Simulation summary

Crystal & Case & Method & Remark & log10 of net reaction events per site per second at 150 °C, disregarding competing reactions & log10 of net reaction events per site per second at 250 °C, disregarding competing reactions & log10 of net reaction events per site per second at 350 °C, disregarding competing reactions \\
\hline
non-crystalline HfO2 with 6.7 surface OH groups per square nanometer & reaction O-H* + Hf(NMe2)4 → O-Hf(NMe2)3* + HNMe2 (Hf(NMe2)4 = tetrakis(dimethylamido)hafnium) at a full inhibitor layer of pinacolborane (bound by HBpin + H* → BC6H12O2* + H2; 3.3 per nm²), 1.19 nm² slab cell, gas phase at 10 Pa & transition-state theory on ωB97M-V//r2SCAN+rVV10 & not checked against measurements; from a constrained structure, not a true saddle; one patch of a glass that a learned potential made; the final products' energy is unknown; with estimated vibrations & -69.5 & -57.2 & -48.9 \\